{"formula": "wurtzite magnesium selenide", "xc": "HSE06@PBE", "computed min. direct gap [eV]": 3.559, "experimental value": "MgSe (zincblende, F-43m): band gap = 4.0 eV"}
{"formula": "Heusler TiCo2Sn", "sg": "Fm-3m", "xc": "PET-OMat-S (machine-learned potential)", "aggregate compressional wave velocity VP [km/s]": 5.744, "aggregate shear-wave velocity VS [km/s]": 3.281, "θD from elastic constants [K]": 449.6}
{"formula": "hafnium silicate (HfSiO4)", "sg": "P63mc", "xc": "PBEsol", "remark": "doubtful: it includes the strain energy of another functional's geometry", "formation energy per atom [eV atom⁻¹]": -3.0, "experimental value": "HfSiO4 (hafnon (zircon structure), I41/amd): formation enthalpy = -2050.6 kJ/mol, or -3.5422 eV/atom (298 K, drop solution calorimetry)"}
{"formula": "LiPOS", "sg": "P3m1", "xc": "PBEsol", "effective mass of electrons [m₀]": 0.33}
{"formula": "CuK2SbCl6", "sg": "Fm-3m", "xc": "SevenNet-l3i5 (machine-learned potential)", "formation energy per atom [eV atom⁻¹]": -1.2}
{"formula": "AlIn2P2As", "sg": "P3m1", "xc": "HSE06", "computed Eg [eV]": 1.4}
{"formula": "hafnium oxide (HfO2)", "sg": "P42/nmc", "xc": "PBEsol", "εs": 61, "experimental value": "HfO2 (phase not stated): static permittivity = 25 (gate dielectric)"}
{"formula": "antimony selenide (Sb2Se3)", "case": "two-dimensional crystal, +1% biaxial strain in its plane", "xc": "SevenNet-0 (machine-learned potential)", "E(ε) − E(0) [meV atom⁻¹]": 0.645, "avg. in-plane σ2D (tension > 0) [N/m]": 0.221}